crystal	system	functional	remark	result
CH3-functionalized a-SiO2 with 4.1 Si-CH3 sites per nm²	O atom (bonded to C and Hf, and to Si of the surface) of intact adsorbed Hf(OMe)4, coverage 0.69 per nm²	PBEsol ΔSCF on r2SCAN+rVV10 geometries	its lab check passed, but had no case like this; one small patch, and a learned potential made the glass	O 1s BE (vs. E_vac of the adsorbate-free surface, one-point calibration to experiment) 537.83 eV; O 1s CLS relative to the substrate component 0.52 eV
hydroxylated monoclinic HfO2 (-111) facet with 2.3 terminal OH and 2.3 μ-OH groups per nm²	surface O atom (bonded to Hf, and to Hf of the adsorbate; accepting an H bond from O; 0.1 Å above the adsorbate-free surface's top heavy atom) beside the adsorbed product of the step O-Hf(MeCp)2(OMe)* + H2O → O-Hf(MeCp)2(OH)* + MeOH (earlier: Hf(MeCp)2Me(OMe) binds at O-H and loses Me as CH4), coverage 0.76 per nm²	PBEsol ΔSCF on r2SCAN+rVV10 geometries	its lab check passed, but had no case like this; the product may have lower forms	O 1s BE (vs. E_vac of the adsorbate-free surface, one-point calibration to experiment) 534.87 eV; O 1s CLS relative to the substrate component -0.48 eV
surface-hydroxylated m-ZrO2(-111) (4.5 OH_br/nm²)	O atom (bonded to H and C, and to Zr of the surface; donating an H bond to O) of intact adsorbed HCOOH, coverage 0.75 per nm²	PBEsol ΔSCF on r2SCAN+rVV10 geometries	its lab check passed, but had no case like this; at best metastable, as a reacted form is lower; a bond of the surface opens	O 1s BE (vs. E_vac of the adsorbate-free surface, one-point calibration to experiment) 537.29 eV; O 1s CLS relative to the substrate component 2.46 eV
(2×2)-O_fcc/Ir(111) at θ_O = 0.25	O atom (bonded to 3 Ir of the surface) of adsorbed atomic O, coverage 0.98 per nm²	PBEsol ΔSCF on r2SCAN+rVV10 geometries	-	Fermi-referenced O 1s XPS binding energy calibrated to a single measured peak 530.44 eV
monoclinic HfO2(010) sandwiched between TiN(001) electrodes with an excess of 3.7 O atoms/nm²	added O atom (bonded to 2 Hf at 2.03 to 2.17 Å and 2 Ti at 2.07 to 2.51 Å; 2.0 Å into the monoclinic HfO2(010) from the electrode's outer plane) at interstitial O (2.0 Å into the monoclinic HfO2(010) from the electrode's outer plane) in a stack	LAK ΔSCF on r2SCAN geometries	atoms' shifts narrowly missed their lab check; one small model of the interface; includes a wider rearrangement of the stack; the oxide's binding energies are probably too high	XPS binding energy of O 1s with respect to the Fermi level, calibrated to a single experimental line 530.14 eV
bare a-InGaZnO4	O atom (bonded to C, and to Zn of the surface) of intact adsorbed CO2, coverage 0.86 per nm²	r2SCAN ΔSCF on r2SCAN+rVV10 geometries	its lab check passed, but had no case like this; one small patch, and a learned potential made the glass; a bond of the surface opens	O 1s BE (vs. E_vac of the adsorbate-free surface, one-point calibration to experiment) 537.95 eV; O 1s CLS relative to the substrate component 1.91 eV; initial-state contribution to the substrate-referenced oxygen 1s binding-energy shift 0.67 eV; final-state component of the O 1s CLS (referenced to the substrate line) 1.24 eV
p(2×1)-O/Mo(110) (0.5 ML, threefold hollow)	surface O atom (bonded to 2 Mo, and to Hf of the adsorbate; 0.5 Å above the adsorbate-free surface's top heavy atom) beside the adsorbed product of the step HfCl4 → HfCl3* + Cl*, coverage 0.89 per nm²	r2SCAN ΔSCF on r2SCAN+rVV10 geometries	its lab check passed, but had no case like this; the product may have lower forms	Fermi-referenced O 1s XPS binding energy calibrated to a single measured peak 530.39 eV
clean Cu(111)	O atom (bonded to C and Si, and to Cu of the surface; one of 2 alike) of intact adsorbed Si(nPr)(OMe)3, coverage 0.67 per nm²	r2SCAN ΔSCF on r2SCAN+rVV10 geometries	its lab check passed, but had no case like this	Fermi-referenced O 1s XPS binding energy calibrated to a single measured peak 532.80 eV
a-Al2O3 with OH coverage of 7.2 nm⁻²	surface O atom (bonded to 2 Al, and to C of the adsorbate; 0.9 Å below the adsorbate-free surface's top heavy atom) beside reacted CH2 (turned into CH3 (with H from the slab, on O)), coverage 0.90 per nm²	r2SCAN ΔSCF on r2SCAN+rVV10 geometries	one small patch, and a learned potential made the glass; the surface is metastable, as it has a lower form; other products may be lower	O 1s BE (vs. E_vac of the adsorbate-free surface, one-point calibration to experiment) 537.64 eV; O 1s CLS relative to the substrate component 1.61 eV; initial-state contribution to the substrate-referenced oxygen 1s binding-energy shift 1.05 eV; final-state component of the O 1s CLS (referenced to the substrate line) 0.56 eV
0.25 ML O(hcp)/Ru(0001)-(2×2)	O atom (bonded to 3 Ru of the surface) of adsorbed atomic O, coverage 0.99 per nm²	PBEsol ΔSCF on r2SCAN+rVV10 geometries	a bond of the surface opens	Fermi-referenced O 1s XPS binding energy calibrated to a single measured peak 530.40 eV
Mo(110)/m-HfO2(010)/Mo(110) stack with 5.6 extra O atoms per nm²	O atom (bonded to 2 Hf at 2.23 to 2.28 Å and 3 Mo at 2.27 to 2.47 Å; 1.6 Å into the monoclinic HfO2(010) from the electrode's outer plane) in a stack	PBEsol ΔSCF on r2SCAN geometries	atoms' shifts narrowly missed their lab check; one small model of the interface; the oxide's binding energies are probably too high	XPS binding energy of O 1s with respect to the Fermi level, calibrated to a single experimental line 531.00 eV
monoclinic HfO2(001) sandwiched between Ti3AlC(001) electrodes	O atom (bonded to 2 Hf at 2.02 to 2.04 Å and 1 La at 2.45 Å; bonded to the added La; 4.9 Å into the monoclinic HfO2(001) from the electrode's outer plane) at La on Hf's site (2.8 Å into the monoclinic HfO2(001) from the electrode's outer plane) in a stack	LAK ΔSCF on r2SCAN geometries	atoms' shifts narrowly missed their lab check; one small model of the interface; the stack's own moments are left out; the oxide's binding energies are probably too high	XPS binding energy of O 1s with respect to the Fermi level, calibrated to a single experimental line 531.10 eV
bare h-La2O3(0001)	surface O atom (bonded to H and 3 La; 0.4 Å above the adsorbate-free surface's top heavy atom) beside reacted acetic acid (split into C2H3O2 (on La) and H (on O)), coverage 0.83 per nm²	HSE06 ΔSCF on r2SCAN+rVV10 geometries	its lab check passed, but had no case like this; other products may be lower; a little less sure, as it converged slowly	O 1s BE (vs. E_vac of the adsorbate-free surface, one-point calibration to experiment) 535.99 eV
bixbyite (Ia-3) Y2O3 with a hydroxylated (111) face carrying bridging OH at an areal density of 3.1 nm⁻²	surface O atom (bonded to H and 3 Y; level with the surface's top heavy atom; one of 3 alike)	r2SCAN ΔSCF on r2SCAN+rVV10 geometries	its lab check passed, but had no case like this	O 1s binding energy (referenced to the vacuum level, calibrated to one measured line) 535.30 eV; O 1s CLS relative to the substrate component 2.41 eV; initial-state contribution to the substrate-referenced oxygen 1s binding-energy shift 1.08 eV; final-state component of the O 1s CLS (referenced to the substrate line) 1.33 eV
clean Rh(111)	O atom (bonded to 3 Rh of the surface) of reacted RuO4 (split into O3Ru (on Rh) and O (on Rh)), coverage 1.01 per nm²	r2SCAN ΔSCF on r2SCAN+rVV10 geometries	its lab check passed, but had no case like this; other products may be lower	Fermi-referenced O 1s XPS binding energy calibrated to a single measured peak 529.83 eV
hydroxylated wurtzite ZnO(0001), with 5.6 bridging OH per nm²	surface O atom (bonded to H and 2 Zn; accepting an H bond from O; 0.1 Å above the adsorbate-free surface's top heavy atom) beside the adsorbed product of the step O-H* + Zr(NMe2)4 → O-Zr(NMe2)3* + HNMe2, coverage 0.92 per nm²	HSE06 ΔSCF on r2SCAN+rVV10 geometries	its lab check passed, but had no case like this; the slab has an unscreened polarization field; the slab's own field lowers the top's lines by roughly 0.2 eV against the substrate's; the product may have lower forms	O 1s BE (vs. E_vac of the adsorbate-free surface, one-point calibration to experiment) 534.58 eV; O 1s CLS relative to the substrate component 1.46 eV